Simulation summary

Calculations on Cd2GeSiO6 (R3) with PBE (remark: doubtful: it includes the strain energy of another functional's geometry) yield a formation energy of -1.63 eV per atom. Calculations on Nb3WS8 (Imm2) with LDA (remark: doubtful: it includes the strain energy of another functional's geometry) yield a formation energy of -1.25 eV per atom. Calculations on NaLiO4 (P2/m) with PBE+D3(BJ) (remark: doubtful: it includes the strain energy of another functional's geometry) yield a formation energy of -0.86 eV per atom. Calculations on Fe4P (P-43m) with PBE yield a formation energy of 0.54 eV per atom. With optB88-vdW, we obtain for ScAsSe2Te (R3m) a formation energy of -0.86 eV per atom. Calculations on rocksalt SnS with BLYP yield a formation energy of -0.53 eV per atom. Measurements on SnS (Pnma) find a formation enthalpy of -100 kJ/mol (298 K). With PBE, we obtain for Zr9Ni2P4 (P4/mbm) a formation energy of -1.01 eV per atom. Calculations on LiSe2NbO7 (Cmcm) with LDA (remark: doubtful: it includes the strain energy of another functional's geometry) yield a formation energy of -1.84 eV per atom. With PBEsol+D3(BJ), we obtain for InGaSe2Te (P3m1) (remark: doubtful: it includes the strain energy of another functional's geometry) a formation energy of -0.33 eV per atom. With rSCAN, we obtain for Nb4AlC3 MAX phase (remark: doubtful: it includes the strain energy of another functional's geometry) a formation energy of -0.73 eV per atom. Calculations on GaB3N3P (P-6m2) with rev-vdW-DF2 yield a formation energy of 1.36 eV per atom. With PET-OMat-S (machine-learned potential), we obtain for MgHg5Se3Te3 (P3m1) a formation energy of -0.32 eV per atom. With LAK, we obtain for SnSrNb2O6 (P4/mmm) (remark: doubtful: it includes the strain energy of another functional's geometry) a formation energy of -2.49 eV per atom. Calculations on SnReS4 (P-6m2) with PET-OMat-S (machine-learned potential) (remark: doubtful: it includes the strain energy of another functional's geometry) yield a formation energy of -0.11 eV per atom. With r2SCAN, we obtain for Ba2LaSbO6 (R-3) a formation energy of -2.86 eV per atom. With PET-OMat-S (machine-learned potential), we obtain for Fe6GaSn (P-6m2) a formation energy of -0.02 eV per atom.